formula  symmetry  case  theory  result
MnPd2Pt2Zn3  Pmmm  -  r²SCAN  density of states within about 0.4 eV of the Fermi level 0.228 states/eV per atom; spin polarisation near the Fermi level -10.18 %; shear modulus (Hill average) 66.69 GPa; Young's modulus (Hill average) 177.3 GPa; largest spin moment on one atom 4.227 μB; energy of mixing from MnPd4Zn3 and MnPt4Zn3 in the Pmmm structure -4.632 meV/atom
GeSi7C7Sn  Cm  Si_{C}^{×} (site 2 of 7), periodic cell with 48 atoms  r²SCAN  density of states within about 0.4 eV of the Fermi level 0.072 states/eV per atom
Zr3AlO  Cmcm  V_{Zr}^{×} (15-fold site), periodic cell with 30 atoms  r²SCAN  density of states within about 0.4 eV of the Fermi level 0.610 states/eV per atom
Ru5Ir2Ni3  P3m1  Mo_{Ru} (site 5 of 5), dopant: Mo, 20%  HSE06  density of states within about 0.4 eV of the Fermi level 0.485 states/eV per atom; spin polarisation near the Fermi level -1.82 %; net spin moment of the cell 3.304 μB; largest spin moment on one atom 1.270 μB
CaMg6In4  P-6m2  Cd_{In} (6-fold site), 1 in every 12 substituted  mTASK  density of states within about 0.4 eV of the Fermi level 0.289 states/eV per atom
Hf3TaS2Te3Se3  Pm  -  HISS+SOC  density of states within about 0.4 eV of the Fermi level 0.236 states/eV per atom
NbW3  P42/mmc  Mn substituting for Nb, 1 in 8  HSE12s  density of states within about 0.4 eV of the Fermi level 0.493 states/eV per atom
full-Heusler MnCo2Si  -  As_{Si}, 1 in every 8 substituted  LDA  density of states within about 0.4 eV of the Fermi level 0.556 states/eV per atom; spin polarisation near the Fermi level 10.15 %; largest spin moment on one atom 2.885 μB
Nb5Mn4Ru  P4/mmm  Ni_{Ru}, 1 in every 4 substituted  PBEsol  density of states within about 0.4 eV of the Fermi level 0.686 states/eV per atom; spin polarisation near the Fermi level -0.05 %; net spin moment of the cell 0.181 μB; largest spin moment on one atom 0.073 μB
Ta2NbWRu2  Cmmm  Nb_{Ru}^{×}, periodic cell with 24 atoms  HSE06  density of states within about 0.4 eV of the Fermi level 0.291 states/eV per atom
Zr3CoSi3  C2/m  -  OFR2  density of states within about 0.4 eV of the Fermi level 0.546 states/eV per atom
Ge₃Sc₅  P6₃/mcm  sodium-on-scandium substitution (15-fold site), 1 in 20  r²SCAN  density of states within about 0.4 eV of the Fermi level 0.573 states/eV per atom